Calculated properties

Compound & Symmetry & Case & Functional & Remark & Computed band gap [eV] \\
\hline
monoclinic intermetallic TiNb3 & P2/m & - & PBE & - & 0.00 \\
orthorhombic MoAsI & Pnma & (001) in-plane biaxial strain of -0.5% & optB88-vdW & - & 0.00 \\
AgSbSeTe & P3m1 & -1% biaxial strain in the (0001) plane & PBE & doubtful: the gap is so narrow that the bands may be crossed or inverted & 0.14 \\
monoclinic InGaAl2N4 (indium gallium aluminum nitride) & Cm & - & HSE06@PBE & - & 2.92 \\